Calculated properties

compound  space group  system  method  remark  result  expt.
Sc3SeS3  I4132  -  r2SCAN  -  density ρ 3.48 g/cm^3; E_hull (compound itself excluded from the hull) 48 meV/atom; cohesive energy 5.46 eV/atom; density of states at the Fermi level 0.38 per eV per atom  -
Ti3Ni7  C2/m  -  r2SCAN  -  density ρ 7.81 g/cm^3; E_hull (compound itself excluded from the hull) 47 meV/atom; cohesive energy 5.07 eV/atom; density of states at the Fermi level 0.55 per eV per atom  -
clinopyroxene MgGeO3  C2/c  (130) surface  r²SCAN+rVV10  -  E_surf 1.3 J/m2  -
BiNiO(AsO4)  P-1  (100) surface  r²SCAN+U+rVV10  -  valence band maximum below the vacuum level 5.9 eV  -
B6Nb5  Cmmm, No. 65  Sr as a dilute alloying solute  r2SCAN  -  dilute heat of solution of Sr 4.06 eV; enthalpy of solution of Sr at saturation 4.06 eV; ΔV per Sr atom 10.2 Å3  -
Zn2TeSe  R3m  -  r2SCAN  -  ΔH_f -0.7 eV/atom  -
Bi7Lu8O32Te  C2, No. 5  -  r²SCANh  -  ΔH_f -2.2 eV/atom  -
Rh3Sr2Zn  R-3m, No. 166  -  r2SCAN  -  magnetic moment 0.0 μB/atom  -
zircon-type O4SiZr  -  -  r2SCAN  -  Wulff-averaged surface energy 1.31 J/m2; Wulff area ratio A_{hkl}/A_total for the dominant form 54 %; Wulff shape flatness 1; elongation of the Wulff shape 1.44; sphericity of the equilibrium crystal shape 0.89; formation energy of a 5-nanometer particle -3.301 eV/atom  -
AcSrZn2  Fm-3m, No. 225  -  r2SCAN  -  average volume per atom 29 Å^3/atom  -
Se4Ta3  P63/m, No. 176  -  r2SCAN  -  calculated band gap E_g 0.0 eV  -
LiMgPt2Al2  P-3m1  (20-21) surface  r2SCAN  -  E_surf 1.3 J/m2  -
BaCu2O2  I41/amd  (100) surface  r²SCAN+rVV10  may be polar  E_surf 1.0 J/m2  -
MoSi2-type PdTi2  I4/mmm, No. 139  -  r2SCAN  -  G-modulus 65 GPa; Young's modulus 172 GPa  -
O8Sr2Ti3  C2/m, No. 12  Cd(Ti) defect  r²SCAN, against HSE06's band edges  -  defect donor level below the conduction band edge 3.35 eV; acceptor transition level relative to the valence band maximum 1.15 eV; min(E_T − E_V, E_C − E_T) for the deepest defect level 1.25 eV  -
antifluorite Mg2Si  -  -  r²SCANh  -  magnetic moment 0.0 μB/atom  -
Pd6Te  R-3m, No. 166  (0001) surface plane  r²SCAN+rVV10  -  E_surf 1.3 J/m2  -
Ni6TaTi  P-6m2, No. 187  -  r2SCAN  -  average volume per atom 12 Å^3/atom  -
tetragonal O4SmV  I41/amd, No. 141  -  HSE06  4f levels left out  calculated band gap E_g 4.6 eV  -
NO4Tb  Aem2, No. 39  -  r²SCAN+rVV10  4f moments left out  magnetic moment 0.0 μB/atom  -
cadmium thiogallate (CdGa2S4)  -  -  HSE06  -  calculated direct band gap 3.37 eV  smallest direct gap = 3.25 eV (thiogallate, 300 K, forbidden transition, optical)
B2Ba3O6  R-3c, No. 167  -  r2SCAN  -  ΔH_f -3.0 eV/atom  -
AgB90Hf44  Cmmm, No. 65  -  r2SCAN  -  magnetic moment 0.0 μB/atom  -
MgNiO4Si olivine  -  (010) surface plane  HSE06, as a correction to r²SCAN+U+rVV10  -  ionisation potential at the HSE06 level 7.25 eV; E_vac − E_C (HSE06) 1.66 eV  -